A-La2O3, substitutional nitrogen impurity at the oxygen site next to a substitutional strontium impurity at the lanthanum site, charge +3, spin 1/2, on the O site with 4 La at a mean 2.39 Å, about C1 symmetry, nucleus: O with 6 La at 2.60 to 2.80 Å, 3.23 Å from the atom with the most spin
functional: DD-PBE0 on HSE06 geometries
remark: the sign means little, as η is near 1
nuclear quadrupole coupling constant of ¹⁷O: 0.80 MHz

wurtzite GaN with Ca on 8.33% of the cation sites and Nb on 4.17% of the cation sites, stress-free, one quasi-random Ga42Ca4Nb2N48 cell
functional: r2SCAN
remark: not checked against measurements
electromechanical coupling coefficient k_t²: 2.7 %

HfO2 (Pca21), Al on Hf's site next to Ta on Hf's site, charge +1, spin 1/2, about C1 symmetry, nucleus: Al with 6 O at 1.91 to 1.99 Å, part of the defect, 1.95 Å from the atom with the most spin
functional: HSE06
remark: the electron may be partly the host's own
e²qQ/h of ²⁷Al: 3.23 MHz
η: 0.64
site spin magnetisation (Voronoi-cell integration): -0.009 electrons
net s-electron spin within the atom's projector augmented-wave sphere: -0.003 electrons
net p-electron spin within the atom's projector augmented-wave sphere: -0.004 electrons
d-orbital spin population in the atom's PAW sphere: -0.001 electrons

cubic NbC (No. 225), stretched along [100], otherwise unconstrained
functional: r2SCAN
remark: past the first instability in r2SCAN
minimum Nb–C distance at maximum stress among atoms that are neighbors in the unstrained crystal: 2.2 Å
max. Nb-C interatomic distance at max. stress (zero-strain neighbor list): 2.58 Å

XeF2 adsorbed on Si(111), with one Cl on each top Si atom, coverage 0.87 per nm², intact
functional: r²SCAN+rVV10
remark: at best metastable, as a reacted form is lower in r2SCAN+rVV10
Bader charge on the adsorbate (net, positive for electron loss): -0.01 e
adsorbate-induced shift of the vacuum level: 0.02 eV

a-Ga-Zn-O (cation ratio Ga:Zn = 5:1), O atom (bonded to 3 Ga; 3.24 Å from the defect) at interstitial H (charge -1; as H on metal; nearest metals Ga at 1.5 Å, Ga at 2.7 Å, Ga at 2.8 Å, Ga at 3.2 Å and Zn at 3.4 Å)
functional: r2SCAN
remark: such values missed their lab check; a learned potential made the glass; usually not the lowest form at this charge
nuclear quadrupole coupling constant C_Q of ¹⁷O: 5.88 MHz
quadrupole asymmetry parameter η: 0.37

monoclinic ZrO2 (P21/c), Al on Zr's site next to Ta on Zr's site, charge +1, spin 1/2, about C1 symmetry, nucleus: Zr with 7 O at 2.04 to 2.31 Å, 2.31 Å from the atom with the most spin
functional: DD-PBE0 on HSE06 geometries
remark: a lower, rearranged state exists; the isotropic part lacks core polarization
⁹¹Zr anisotropic hyperfine coupling constant b (A∥ = a + 2b): 0.57 MHz

a-Ga-Zn-O (cation ratio Ga:Zn = 1:1), Ga atom (bonded to 5 O; 2.15 Å from the defect) at an O vacancy holding one H (charge -1; as H on metal; the missing O was bonded to 1 Ga and 3 Zn; nearest metals Zn at 1.7 Å, Zn at 1.9 Å, Ga at 2.2 Å, Zn at 2.6 Å and Ga at 3.2 Å)
functional: r2SCAN
remark: such values missed their lab check; a learned potential made the glass; metals trap two of the electrons
⁷¹Ga QCC (C_Q): -4.3 MHz
quadrupole asymmetry parameter η: 0.27

the aqueous cleavage of the Si-N bond of Si(OH)3-NHSi(NH2)3 (a cluster model of silicon nitride) by water (helped by H3PO4), 3 further explicit waters, etchant at 1 mol/L, associative path
functional: LC-ωPBE-D3(BJ)/SMD//B3LYP-D4
remark: this method missed its lab check; ωB97M-V's Si-N barriers are far below those from measured etch rates
maximum Gibbs energy rise from the reactants or any minimum to a later transition state at 25 °C: 60.5 kJ/mol
log10 of the per-bond transition state theory rate in s⁻¹ at 25 °C in 1 M etchant: 2.2

monoclinic Ga2O3, substitutional iron impurity at the gallium site next to a substitutional germanium impurity at the gallium site, charge +1, spin 5/2, on the Ga site with 4 O at a mean 1.84 Å and the Ga site with 6 O at a mean 2.00 Å, about C1 symmetry, nucleus: O with 2 Ga at 1.84 to 1.93 Å and 1 Fe at 1.95 Å, 1.95 Å from the atom with the most spin
functional: HSE06
¹⁷O A_iso: -13.1 MHz
axial component of the ¹⁷O hyperfine tensor, (A∥ − A_iso)/2: -2.39 MHz
nuclear quadrupole coupling constant of ¹⁷O: 4.67 MHz
η: 0.65
site spin magnetisation (Voronoi-cell integration): 0.135 electrons
net s-electron spin within the atom's projector augmented-wave sphere: 0.008 electrons

Zn_4 cluster on TiN(111) with F at 100% of the next-layer N sites, unreacted on the surface
functional: r²SCAN+rVV10
remark: this method missed its lab check; an idealized termination
energy of the heaped or upright form relative to the flat-lying form: -0.60 eV

ordered Hf0.5Zr0.5O2 (No. 7), substitutional gallium impurity at the hafnium site next to an oxygen-site vacancy, O site, CN = 2 Hf + 1 Zr, ⟨d⟩ = 2.11 Å, M = 0 μB (q = +1) and 1 μB (q = 0), metastable geometry for q = +1
functional: r2SCAN
remark: one charge is never the lowest (negative U); the host also self-traps holes; such values missed their lab check
full width at half maximum of the emission band at 0 K for hole capture at charge 0: 0.53 eV

Al(CH3)2 on Al-terminated ZrAl3(110) with the ZrAl₃-type (D0₂₃) structure
functional: rev-vdW-DF2
remark: this method missed its lab check; some starts fell apart, so it may be short-lived
energy of formation from Al(s), CH4(g) and H2(g): 0.54 eV

the reaction Mo(C6H6)2* → Mo(cyclo[CCHCHCHCHCH])(C6H6)* + H* on Si-terminated tetragonal MoSi2(112) precovered with 4.8 I per nm², 1.65 nm² cell
functional: RPBE//rev-vdW-DF2
remark: includes a transfer of charge that depends on the cell, and is probably overstated; the surface itself rearranges; the layer rearranges into a higher form than its reference, and a lower one may exist; only an estimate, as no saddle converged
activation energy from the adsorbed reactant: 3.27 eV

(101)-oriented alpha-cristobalite SiO2 with 4.9 Q3 Si-OH surface sites per nm², band of the O-H stretch of weakly hydrogen-bonded OH bonded to Si (the higher in wavenumber of 2 such; 2 modes per cell) at the reacting site before the step O-H* + RuCp2 → O-Ru(C5H5)* + CpH, slab model with a cell area of 1.6 nm²
functional: rev-vdW-DF2
remark: such values missed their lab check in r2SCAN+rVV10
harmonic freq. (intensity-weighted avg.): 3622 cm-1

bare Mo(110), C atom (bonded to 3 H and C; one of 6 alike) of intact adsorbed SiH2(NHtBu)2, coverage 0.65 per nm²
functional: r²SCAN+rVV10
remark: at best metastable, as a reacted form is lower
shortest C–H bond length: 1.09 Å
longest C–H bond: 1.11 Å
d(C–C): 1.52 Å
height above the topmost non-hydrogen atom of the adsorbate-free surface: 3.2 Å

wurtzite AlN, substitutional scandium impurity at the aluminum site next to an aluminum-site vacancy, charge -2, spin 1/2, about C1 symmetry, nucleus: Al with 4 N at 1.87 to 1.90 Å, 1.87 Å from the atom with the most spin, the higher in isotropic coupling's size of 2 such
functional: PBEsol on HSE06 geometries
remark: the isotropic part lacks core polarization
isotropic hyperfine parameter a for ²⁷Al: -21.7 MHz
axial part b of the aluminum-27 hyperfine interaction (A∥ = A_iso + 2b): 1.05 MHz

Si3Ge (P-4m2) with Te on 3.12% of the Ge sites (3.8×10²⁰ cm⁻³), ordered alloy, periodic array of neutral dopants, at the undoped r2SCAN lattice, no spin-orbit coupling
functional: TASK on r²SCAN geometries
remark: not checked against measurements; the sampled k-points may miss some valleys
height of the Fermi level above the conduction band bottom in the undoped crystal with the same free-electron density and a uniform neutralising background: 0.464 eV

monoclinic InGaZnO4 (No. 10), substitutional silicon impurity at the gallium site next to an indium-site vacancy, cation-ordered model, 6-fold O-coordinated In site, mean neighbour distance 2.19 Å, spin moment 2 μB at charge 0 and 1 μB at charge -1
functional: HISS
remark: one charge is never the lowest (negative U); the same atoms are lower as another defect; such values missed their lab check
E_rel (q = 0, from the q = -1 geometry): 1.27 eV
mean number of phonons emitted (Huang–Rhys factor) on relaxing in charge state 0 from the charge -1 geometry: 39
effective phonon energy ħΩ in charge state 0, along the 0/-1 configuration coordinate: 29 meV
E_rel (q = -1, from the q = 0 geometry): 1.37 eV
mean number of phonons emitted (Huang–Rhys factor) on relaxing in charge state -1 from the charge 0 geometry: 37
effective phonon energy ħΩ in charge state -1, along the 0/-1 configuration coordinate: 33 meV

rhombohedral InGaZnO4 (R3m) with La substituting for 11.1% of the Zn (1.4×10²¹ dopants per cm³), Ga and Zn on separate crystal planes, periodically arranged neutral dopants, cell fixed to the undoped r2SCAN one, spin-orbit interaction omitted
functional: r2SCAN
remark: not checked against measurements
host-core-aligned shift of the valence band maximum (VBM) with doping: -0.183 eV
spectral weight retained by the valence band edge: 78 %
La contribution to the valence band maximum: 0.4 %
shift of the conduction band minimum on doping, referenced to the host atomic cores: 0.036 eV
remaining spectral weight at the bottom of the conduction band: 94 %
atom-projected weight of La at the conduction band edge EC: 0.8 %

tetragonal TaAl3 (No. 139), D0₂₂ type, tensile loading along [001] superimposed on 4 GPa hydrostatic pressure held fixed, remaining stresses relaxed, stress and strain referred to the pressurized reference state
functional: r2SCAN
length of the most stretched Ta–Al bond at 12.5% tensile strain: 3.020 Å
length of the most stretched Ta–Al bond at 15% tensile strain: 3.059 Å

pristine (1-102) face of the α polymorph of Al2O3, ordered monolayer of the amine C6H7N (R-NH2 → RNH2*, R = phenyl), coverage 4.11 molecules nm⁻², 2 per surface cell
functional: r²SCAN+rVV10 on rev-vdW-DF2 geometries
remark: not checked against measurements
per-molecule reaction energy ΔEr (from the uncoated surface and gaseous reactant, ΔEr < 0 favorable): -1.98 eV

a Si dangling bond (backed by two Si and one O) near the interface of HfSiO4 on Si(001), 0.7 Å into the Si from interface 1, the upper (001) face of Si against HfSiO4, total charge 0, reaction: among the atoms of Si• + HCl, a step that breaks O-Hf and O-H and forms Si-H and Si-Cl
functional: HISS
remark: one path at one site in one model; the start was held apart, and is no minimum; not checked against measurements
energy difference between final and initial states, E_f − Ei: -0.83 eV

Al(Me-amd)Cl2 adsorbed on Al/Ru-terminated RuAl(110), Me-amd: N,N'-dimethylacetamidinate
functional: detailed balance with unit sticking on optB88-vdW//rev-vdW-DF2
remark: the same calculation in rev-vdW-DF2 missed its lab check on binding energies
log10 of the rate constant for desorption in s⁻¹ at 200 °C: -2.7
log10 of the rate constant for desorption in s⁻¹ at 300 °C: 1.2
log10 of the rate constant for desorption in s⁻¹ at 400 °C: 4.0